First-principles data

Sr3Ga2 (P4/mbm, #127) / r²SCAN / V_zz at the Ga nucleus -6.93 ×10²¹ V/m² / η of the EFG at Ga 0.42 / magnitude of the Ga quadrupole coupling constant 28.7 MHz / highest zero-field quadrupole resonance frequency of the Ga nuclei 14.7 MHz
SrRhO3 (I4/mcm, #140) / HSE06 / largest sphere-integrated Rh moment magnitude 0.61 μB / largest sphere-integrated O moment magnitude 0.17 μB
Li3IrO4 (C2/m, #12), 193Ir Mössbauer spectrum / r²SCAN / nuclear quadrupole splitting of Ir 1.16 mm/s / V_zz at the Ir nucleus 7.04 ×10²¹ V/m² / η of the EFG at Ir 0.67
Rb5HfS4 (Pmmn, #59) / r2SCAN+rVV10 / 4p orbital population per Rb atom (occupied states) 6.0 / Rb 4p-band center vs. VBM (occupied states) -13.24 eV / 5d orbital population per Hf atom (occupied states) 2.7 / 3p orbital population per S atom (occupied states) 5.1 / S 3p-band center vs. VBM (occupied states) -3.88 eV
LiNbO3-type PbZnO3 (R3c, #161) / GW (G₀W₀@HSE06) / computed band gap E_g 1.75 eV
SbOF3 (P212121, #19) / r²SCAN / rms vibrational amplitude of antimony along a single axis at T = 0 K 0.033 angstrom / rms vibrational amplitude of oxygen along a single axis at T = 0 K 0.060 angstrom / rms vibrational amplitude of fluorine along a single axis at T = 0 K 0.066 angstrom
ScInS3 (Cmc21, #36) / r2SCAN+SOC / a-axis Seebeck coefficient α_a (undoped, T = 900 K) -154 uV/K / intrinsic Seebeck coefficient along the b axis at 900 K 1124 uV/K / Seebeck coefficient along c at zero doping and T = 900 K -320 uV/K
Ti2PdPtCu2Al2 (P-4m2, #115) / r²SCAN / V_zz at the Pt nucleus -0.79 ×10²¹ V/m² / η of the EFG at Pt 0.00
MgGaAlTeSe3 (P1, #1) / r2SCAN+rVV10 / √⟨u_a²⟩ of Se at 298 K 0.110 angstrom / rms displacement of Se along the b axis at 298 K 0.110 angstrom / r.m.s. amplitude of thermal vibration of Se along the c-axis at T = 298 K 0.105 angstrom
CsMn4O8 (C2/m) / r2SCAN+U shifted to the HSE06 gap / optical absorption edge at 10 μm⁻¹ (direct transitions only) 4.20 eV
W5Mo (Cmmm, #65) / r²SCAN / lowest principal unscreened plasma frequency 7.17 eV / lowest volume plasmon energy E_p 10.39 eV
ZrAuInGa (Pmmm, #47), 197Au Mössbauer spectrum / r²SCAN / nuclear quadrupole splitting of Au 1.80 mm/s / V_zz at the Au nucleus 17.0 ×10²¹ V/m² / η of the EFG at Au 0.03